Calculations on a V atom (in C6H16O4V; bonded to 4 O, and to O of the surface) of the adsorbed product of the step O-VO(OiPr)2* + H2O → O-V(OH)2(OiPr)2* (earlier: VO(OiPr)3 binds at O-H and loses OiPr as iPrOH) on α-cristobalite SiO2(101) surface with 4.9 single silanol groups per nm² (adsorption density 0.61 nm⁻²) with r²SCAN ΔSCF on r²SCAN+rVV10 geometries (remark: not checked against measurements; the product may have lower forms; less sure, as electrons probably drifted into a level that the hole pulls down; less sure for a transition metal in a compound) yield a core-level V 2p3/2 binding-energy shift (relative to V bonded to 4 O in gaseous VO(OiPr)3) of 1.21 eV and a final-state (screening) part of the V 2p3/2 shift (relative to V bonded to 4 O in gaseous VO(OiPr)3) of -1.14 eV.